First-principles data

Pt4SiGe3 [Pm, monoclinic] | PET-OMAD-S (machine-learned potential) | G_Hill 54.97 GPa | Hill-averaged Young's modulus 148.5 GPa | highest phonon frequency at q = 0 for the cell used in the calculation 365.6 1/cm | ΔE_mix vs. Pnma PtSi and Pnma PtGe 3.426 meV atom⁻¹ | ν (Hill average) 0.351 | polycrystalline longitudinal sound velocity 4.219 km s⁻¹
half-Heusler ScPtSb | r2SCAN | G_Hill 60.45 GPa | Hill-averaged Young's modulus 156.1 GPa | stiffness matrix element C11 191.3 GPa | stiffness matrix element C12 90.90 GPa | stiffness matrix element C44 68.42 GPa | ν (Hill average) 0.291